Simulation summary

r²SCAN+rVV10 run on orthorhombic NbSn2 (011) surface in Fddd finished: surface energy γ = 1.30 J m-2
PBE run on Cu3Au-type PaIr3 (110) surface finished: surface energy γ = 2.37 J m-2
r²SCAN+rVV10 run on orthorhombic Ba3PN (100) surface in Pnma (remark: perhaps lowered by a distortion) finished: surface energy γ = 0.66 J m-2
r²SCAN+rVV10 run on orthorhombic YRhSi (101) surface in Pnma finished: surface energy γ = 1.46 J m-2
r²SCAN+rVV10 run on hexagonal BaAlSi (0001) surface in P-6m2 finished: surface energy γ = 0.97 J m-2
r2SCAN run on hexagonal Pt5Sn (21-30) surface in P-62m finished: surface energy γ = 1.36 J m-2
r²SCAN+rVV10 run on cubic CeMgNi4 (100) surface in F-43m, alternate slab termination, spin-restricted finished: surface energy γ = 2.17 J m-2
r2SCAN run on cubic KNb3O3 (211) surface in Pm-3m, another termination finished: surface energy γ = 0.03 J m-2
r2SCAN run on rhombohedral TlBiTe2 (10-14) surface in R-3m finished: surface energy γ = 0.21 J m-2
PBE run on hexagonal LiPt (10-10) surface in P63/mmc (remark: perhaps lowered by a distortion) finished: surface energy γ = 1.22 J m-2
r²SCAN+rVV10 run on rhombohedral Y6H8Se5 (0001) surface in R3m finished: surface energy γ = 0.40 J m-2
r2SCAN run on tetragonal ScBeSi (103) surface in I41md finished: surface energy γ = 1.76 J m-2
r2SCAN run on NaBi2Te4 in R-3m, (0001) surface finished: surface energy γ = 0.07 J m-2
PBE run on kagome metal CsTi3Bi5 (0001) surface finished: surface energy γ = 0.13 J m-2
vdW-DF-cx run on monoclinic MgSnI4 (100) surface in C2/m finished: surface energy γ = 0.11 J m-2
r²SCAN+rVV10 run on HgCd2Br4Cl2 in R-3m, (0001) surface, another cut finished: surface energy γ = 0.11 J m-2
PBE run on cubic Th4Sn3 (100) surface in I-43d finished: surface energy γ = 1.07 J m-2
r²SCAN+rVV10 run on cubic WTc2Ge (110) surface in Fm-3m finished: surface energy γ = 2.73 J m-2
r²SCAN+rVV10 run on monoclinic In3SnCl5 (010) surface in Pc finished: surface energy γ = 0.12 J m-2
PBE run on triclinic Cs7Li2Si2O8 (110) surface in P-1 finished: surface energy γ = 0.08 J m-2
PBE run on Ca2Pt in Pnnm, (110) surface finished: surface energy γ = 0.56 J m-2
r2SCAN run on orthorhombic YScAu (001) surface in Pnma finished: surface energy γ = 1.35 J m-2
r2SCAN run on cubic Y2NiPt (211) surface in Fm-3m, spin-unpolarized finished: surface energy γ = 1.24 J m-2
r²SCAN+rVV10 run on orthorhombic Sr2ZrO4 (010) surface in Cmce finished: surface energy γ = 0.96 J m-2